Computed values

## amorphous Si3N4 with 4.3 NH2 and 4.3 NH per nm², surface N atom (bonded to 4 Si; 4.0 Å below the adsorbate-free surface's top heavy atom) beside reacted NF3 (split into N2 (with N from the slab, with no bond to the surface), 2 × F (on Si) and HF (with H from the slab, with no bond to the surface)), coverage 0.86 per nm²
HSE06 ΔSCF on r²SCAN+rVV10 geometries results
remark: its lab check passed, but had no case like this; one small patch, and a learned potential made the glass; the surface is metastable, as it has a lower form; other products may be lower
N 1s BE (vs. E_vac of the adsorbate-free surface, one-point calibration to experiment): 401.91 eV
N 1s binding energy shift relative to the substrate peak: 0.84 eV

## amorphous SiO2 surface at a coverage of 4.1 OH per nm², N atom (bonded to 3 C; one of 2 alike) of intact adsorbed 1,3-dimethylimidazol-2-ylidene, 0.69 nm⁻² coverage
r²SCAN ΔSCF on r²SCAN+rVV10 geometries results
remark: its lab check passed, but had no case like this; one small patch, and a learned potential made the glass; the surface is metastable, as it has a lower form; at best metastable, as a reacted form is lower
N 1s BE (vs. E_vac of the adsorbate-free surface, one-point calibration to experiment): 407.21 eV